DFT results

* GaGeNb (Cmcm): BEEF-vdW formation energy -0.28 eV per atom
* Li2GaBS4 (I-4): HSE06 calculated band gap 4.04 eV
* CsHf5K6Lu7O24 (C2/m): r2SCAN magnetic moment 0.00 μB per atom
* GeMg14Te16 (I-42m): r2SCAN+rVV10 formation energy -0.88 eV per atom
* Be3MgTe6Zn2 (C2): HSE06 with spin-orbit coupling where it matters, at 300 K density-of-states mass of the holes in HSE06 0.70 mₑ
* Sr2Ta2O7 (P21/c): r2SCAN density 7.02 g/cm³, energy above competing phases -12 meV/atom, cohesive energy 6.91 eV/atom
* RbKO (Pnma): r2SCAN formation energy -1.11 eV per atom
* Sr2NF (strontium nitride fluoride) (R-3m), (10-14)-oriented surface: r2SCAN surface energy 0.55 J/m²